First-principles data

[hybrid DFT (HSE06)] tetragonal Tl2CuNiF6 (P4/mmm), v(F) (q = 0) center (next to 1 Cu and 1 Ni), 30 atoms per supercell (remark: not the ground state; doubtful: the run may have ended in a false, metastable or unconverged electronic or spin state): density of states within about 0.4 eV of the Fermi energy = 0.068 states/eV per atom, spin polarization near EF = -100 %
[r²SCAN+rVV10] B2 ScIr (Pm-3m), (110) surface, 13.5 Å film: calculated VBM–CBM gap = 0.0 eV
[HSE06+D3(BJ)] rhombohedral InSbO3 (R-3), 2D sheet, thickness of 3 layers: calculated lowest direct band-gap energy E_dir = 4.296 eV
[MS-B86bl] trigonal Ta4Nb2C3 (P3m1), N(C) center (site 1 of 3), 1 out of 12 (remark: doubtful: it includes the strain energy of another functional's geometry): substitutional energy = -0.5 eV
[BEEF-vdW] orthorhombic GaAl2As3 (Cmc2_1): calculated largest energy gap near the Fermi level = 1.416 eV, calculated electronic gap between occupied and empty levels = 1.416 eV
[LDA+SOC] RhTeBr (P3m1) (remark: without LO-TO splitting): top zone-centre optical mode = 246 1/cm
[PET-OMat-S (machine-learned potential)] ScAlN2 (P3m1), (11-20) surface, 6.6 Å film: surface energy σ = 1.4 J/m^2
[N12] tetragonal WMo (P4/nmm), (100) face, film 4.4 angstroms in thickness (remark: doubtful: it includes the strain energy of another functional's geometry): surface energy σ = 3.2 J/m^2
[r²SCAN+D4] trigonal CsRbCd2P2 (P-3m1), v(Rb) (q = 0) center, 24-atom supercell, elemental reference states (remark: doubtful): formation energy = 2.2 eV
[LDA (VWN)] bcc Nb, Sb(Nb) center, 1 out of 54: density of states within about 0.4 eV of the Fermi energy = 1.328 states/eV per atom
[DFT (LDA)] ZrSnS4 (C2/m), neutral O interstitial, 36-atom cell: calculated largest energy gap near the Fermi level = 0.937 eV, calculated electronic gap between occupied and empty levels = 0.937 eV
[DFT-PBEsol] ZrAuGa2 (P4/mmm), neutral Ga vacancy, 32-atom cell, from the pure elements: formation energy = 1.8 eV
[DFT (LDA)] KLiS (P4/nmm), (100) surface, 17.1 Å film (remark: doubtful: it includes the strain energy of another functional's geometry): surface energy σ = 0.6 J/m^2
[DFT-PBEsol] monoclinic AgAlSSe (Cc): me* = 0.16 m₀
[DFT (r2SCAN)] tetragonal YSi3 (I4/mmm), Sn(Si) center (site 2 of 2), 1 out of 24: density of states within about 0.4 eV of the Fermi energy = 0.345 states/eV per atom
[DFT-PBEsol] hexagonal LaIr (P6_3/mmc), (10-10) face, film 3.8 angstroms in thickness: calculated VBM–CBM gap = 0.0 eV
[optPBE-vdW] Al4Zr2C5 (R-3m), Na substituting for Zr, 1 in 6: density of states within about 0.4 eV of the Fermi energy = 0.354 states/eV per atom
[rev-vdW-DF2] Pt4SSe5Te2 (P1): density of states within about 0.4 eV of the Fermi energy = 0.296 states/eV per atom
[HSE06+D3] rhombohedral Sc2CF2 (R-3m), 2D sheet, thickness of 2 layers: E_vac − E_CBM = 3.5 eV
[DFT (r2SCAN)] C11b Cr2Al, Ag(Cr) center, 1 out of 18: density of states within about 0.4 eV of the Fermi energy = 0.674 states/eV per atom
[WC] monoclinic K2MoO2S2 (C2/c), (001) face, film 12.3 angstroms in thickness: VBM depth below vacuum = 5.7 eV
[DFT (r2SCAN)] AgGaBr2I2 (P1), neutral He interstitial, 30-atom cell: max. displacement of host atoms = 0.265 Å
[HISS] tetragonal Y3CuZn2 (P4/mmm), (101) face, film 9.9 angstroms in thickness: density of states within about 0.2 eV of the Fermi energy = 0.639 states/eV per atom
[DFT (r2SCAN)] fluorite-type PtSn2, (311) face, film 9.7 angstroms in thickness: work function Φ = 4.6 eV